Computed values

At the r2SCAN+U level, tetragonal PbVO3 shows a largest spin moment within a sphere of 0.71 μB.